DFT results

| compound | system | method | result |
|---|---|---|---|
| monolayer of MoS2, then modified (S replaced by Cl: 2.9 per nm²) | recoil ejection of MoCl2 from the surface, kick along the outward normal to the group MoCl2 as a whole with ligands that it shared with its neighbours, which has 4 Mo-S and 4 Cl-Mo bonds to the surface and whose Mo lies 1.90 Å below the highest atom, 1.40 nm² cell at 0 K, one trajectory after a recoil of 13.12 eV | r2SCAN molecular dynamics | Δz(MoCl2, t = 14.8 fs) 0.550 Å; Δz(MoCl2, t = 30.71 fs) 1.05 Å; Δz(MoCl2, t = 49.44 fs) 1.53 Å; Δz(MoCl2, t = 72.46 fs) 2.06 Å; Δz(MoCl2, t = 97.45 fs) 2.57 Å; Δz(MoCl2, t = 125.57 fs) 3.06 Å |
| initially clean Mo(110) with 7.2 Cl atoms added per nm² | recoil ejection of MoCl2 from the surface, kick along the outward normal to the group MoCl2 as a whole with ligands that it shared with its neighbours, which has 10 Mo-Mo and 4 Cl-Mo bonds to the surface and whose Mo lies 1.90 Å below the highest atom, 0.84 nm² cell at 0 K, one trajectory after a recoil of 9.827 eV | r2SCAN molecular dynamics | Δz(MoCl2, t = 190.78 fs) 3.50 Å; Δz(MoCl2, t = 257.76 fs) 4.03 Å |